Calculated properties

Within r2SCAN, Sr2CaIr (Pnma, orthorhombic) is found to have a cell parameter a of 7.893 Å, a cell length b of 9.844 Å and a length of lattice vector c of 6.924 Å.